{"compound": "clean Ru(0001)", "system": "surface Ru atom (bonded to 9 Ru, and to C of the adsorbate; 0.2 Å above the adsorbate-free surface's top heavy atom; one of 2 alike) beside the adsorbed product of the step W(CO)6 → W(CO)5* + CO*, coverage = 0.99/nm2", "method": "PBEsol ΔSCF on r2SCAN+rVV10 geometries", "remark": "its lab check passed, but had no case like this; the product may have lower forms", "core-level Ru 3d5/2 binding energy (from the Fermi level, calibrated to one measured line) [eV]": 279.70, "core-level Ru 3d5/2 binding-energy shift (relative to the substrate's own line) [eV]": -0.29}